AlHf4N3 [P63/mmc, no. 194] was studied in r2SCAN, where its ε_misfit on ZnO(0001) (best match with symmetry retained) equals 1.5 %, its minimum matching area on ZnO(0001) within 2% lattice mismatch equals 9.00 Å², its lattice mismatch strain with ZnO(0001) for the best simple match that retains symmetry equals 1.5 % and its ε_misfit on ZnO(0001) (best simple lattice match) equals 1.5 %.